Calculated properties

We ran PBE on Ta$_{3}$PbS$_{6}$ (space group P6$_{3}$/mcm, hexagonal) and found that its electronic DOS in a window of about ±0.4 eV centered on the Fermi energy is 0.263 states/eV per atom.